- normal spinel Al$_2$MgO$_4$, gap: HSE06: the Bethe-Salpeter equation (on r2SCAN's bands, from HSE06's gap) first bright exciton energy (based on the HSE06 gap) 6.59 eV
- B4 MgSe, gap: HSE06: the Bethe-Salpeter equation (on r2SCAN's bands, from HSE06's gap) first bright exciton energy (based on the HSE06 gap) 3.50 eV
- α-ZnCl$_2$, gap: HSE06: the Bethe-Salpeter equation (on r2SCAN's bands, from HSE06's gap) first bright exciton energy (based on the HSE06 gap) 4.78 eV
- alpha-quartz SiO$_2$ (#154), gap: HSE06: the Bethe-Salpeter equation (on r2SCAN's bands, from HSE06's gap) first bright exciton energy (based on the HSE06 gap) 7.89 eV
- benitoite (TiBaSi$_3$O$_9$), gap: HSE06: the Bethe-Salpeter equation (on r2SCAN's bands, from HSE06's gap) first bright exciton energy (based on the HSE06 gap) 3.43 eV
- orthorhombic perovskite HfCaO$_3$, gap: HSE06: the Bethe-Salpeter equation (on r2SCAN's bands, from HSE06's gap) first bright exciton energy (based on the HSE06 gap) 5.59 eV
- orthorhombic ZnSiN$_2$ (#33), gap: HSE06: the Bethe-Salpeter equation (on r2SCAN's bands, from HSE06's gap) first bright exciton energy (based on the HSE06 gap) 4.98 eV